Mn4CoIrSi2 (P-4m2) by DFT (r2SCAN) => absorption of a small sphere in water (400 to 700 nm) 10 μm²/μm³, absorption of a small sphere in water (700 to 1350 nm) 4.0 μm²/μm³
Ca2Zn4GaSi3 (P-4m2) by DFT (r2SCAN) => absorption of a small sphere in water (400 to 700 nm) 9.1 μm²/μm³, absorption of a small sphere in water (700 to 1350 nm) 7.3 μm²/μm³
Sc6AsP5 (C2/m) by DFT (r2SCAN) => absorption of a small sphere in water (400 to 700 nm) 13 μm²/μm³, absorption of a small sphere in water (700 to 1350 nm) 3.9 μm²/μm³
Cu4Au4Sn (I4/m) by DFT (r2SCAN) => absorption of a small sphere in water (400 to 700 nm) 20 μm²/μm³, absorption of a small sphere in water (700 to 1350 nm) 2.5 μm²/μm³
SrYbZn2O2S2 (P3m1) by DFT (r2SCAN) => absorption of a small sphere in water (400 to 700 nm) 4.7 μm²/μm³, absorption of a small sphere in water (700 to 1350 nm) 3.0 μm²/μm³
Ir2Zn3Sn2 (P63/mmc) by DFT (r2SCAN) => absorption of a small sphere in water (400 to 700 nm) 20 μm²/μm³, absorption of a small sphere in water (700 to 1350 nm) 7.1 μm²/μm³
Y6CP2Se3 (C2/m) by DFT (r2SCAN) => absorption of a small sphere in water (400 to 700 nm) 9.0 μm²/μm³, absorption of a small sphere in water (700 to 1350 nm) 18 μm²/μm³
MgHfCoRh (F-43m) by DFT (r2SCAN) => absorption of a small sphere in water (400 to 700 nm) 16 μm²/μm³, absorption of a small sphere in water (700 to 1350 nm) 6.0 μm²/μm³
La5AuSe4 (Immm) by r2SCAN+rVV10 => absorption of a small sphere in water (400 to 700 nm) 27 μm²/μm³, absorption of a small sphere in water (700 to 1350 nm) 13 μm²/μm³
MgIr2Al (P4/mmm) by DFT (r2SCAN) => absorption of a small sphere in water (400 to 700 nm) 20 μm²/μm³, absorption of a small sphere in water (700 to 1350 nm) 9.5 μm²/μm³
La2NiPdCu (P2_1/m) by DFT (r2SCAN) => absorption of a small sphere in water (400 to 700 nm) 17 μm²/μm³, absorption of a small sphere in water (700 to 1350 nm) 6.0 μm²/μm³
Ca4PtAg (P4/mmm) by DFT (r2SCAN) => absorption of a small sphere in water (400 to 700 nm) 60 μm²/μm³, absorption of a small sphere in water (700 to 1350 nm) 5.4 μm²/μm³